{"formula": "hexagonal IrZnGa(10-10) surface", "sg": "P-62m", "case": "20.5 Å film", "xc": "HSE06", "near-Fermi-level density of states (DOS, window half-width ≈ 0.2 eV) [states/eV per atom]": 0.327}
{"formula": "tetragonal CaRh2Ge2(100) surface", "sg": "P4/nmm", "case": "6.3 Å film", "xc": "GGA-PBEsol", "near-Fermi-level density of states (DOS, window half-width ≈ 0.2 eV) [states/eV per atom]": 0.525}
{"formula": "tetragonal ScAu4(001) surface", "sg": "I4/m", "case": "6.0 Å film", "xc": "HSE03", "remark": "doubtful", "near-Fermi-level density of states (DOS, window half-width ≈ 0.2 eV) [states/eV per atom]": 0.355}
{"formula": "Ti2ZnGe3", "case": "film with its surfaces parallel to the (110) planes, about 8 Å thick (on the ordered crystal's own axes), with Hf for the outermost Ti", "xc": "GGA-PBEsol", "near-Fermi-level density of states (DOS, window half-width ≈ 0.2 eV) [states/eV per atom]": 0.505}
{"formula": "Au2Ag3", "case": "film with its surfaces parallel to the (0001) planes, about 12 Å thick ({111} on the underlying cubic axes), with Cu for the outermost Ag", "xc": "GGA-PBEsol", "near-Fermi-level density of states (DOS, window half-width ≈ 0.2 eV) [states/eV per atom]": 0.313}
{"formula": "Au4Cu2Zn3", "case": "film with its surfaces parallel to the (001) planes, about 12 Å thick (on the ordered crystal's own axes), with Cd for the outermost Au", "xc": "vdW-DF-cx", "near-Fermi-level density of states (DOS, window half-width ≈ 0.2 eV) [states/eV per atom]": 0.301}
{"formula": "rhombohedral Co5Pd3(11-20) surface", "sg": "R3m", "case": "3.9 Å film", "xc": "r²SCAN", "near-Fermi-level density of states (DOS, window half-width ≈ 0.2 eV) [states/eV per atom]": 0.866, "electron spin polarization in an energy window around EF [%]": -59.27, "largest atomic spin magnetic moment [Bohr magnetons]": 2.230}
{"formula": "layered perovskite Sr2VO4(100) surface", "case": "3.8 Å film", "xc": "r²SCAN", "near-Fermi-level density of states (DOS, window half-width ≈ 0.2 eV) [states/eV per atom]": 0.187, "electron spin polarization in an energy window around EF [%]": 100, "largest atomic spin magnetic moment [Bohr magnetons]": 0.820}